crystal  symmetry  system  theory  speed of sound (longitudinal, polycrystalline) [km/s]  transverse sound velocity v$_{t}$ of the polycrystalline aggregate [km/s]  Debye temperature (elastic) [K]  measured
HfZrNi4Si4  Cmmm  -  GGA-PBEsol  6.315  3.388  475.1  -
face-centered cubic metallic silver  -  at 9 gigapascals  PET-OMAD-S (machine-learned potential)  4.442  2.120  284.6  Ag (Fm-3m) at ambient pressure: longitudinal speed of sound = 3.6 km/s (isotropic), transverse speed of sound = 1.59 km/s (polycrystal, 293 K); Ag (fcc, Fm-3m) at ambient pressure: Debye temperature = 225 K
cubic strontium dichloride  -  -  PET-OMAD-S+D3(BJ) (machine-learned potential)  4.382  2.214  247.8  longitudinal speed of sound = 4.284 km/s (fluorite, single crystal, 298 K, isotropic Hill average from single-crystal elastic constants, Brillouin scattering), transverse speed of sound = 2.173 km/s (fluorite, single crystal, 298 K, isotropic Hill average from single-crystal elastic constants, Brillouin scattering), Debye temperature = 224 K (fluorite, calorimetric, from low-temperature specific heat)
B2 Mg$_{0.5}$Hg$_{0.5}$  -  -  PET-OMAD-S (machine-learned potential)  2.803  1.277  157.2  -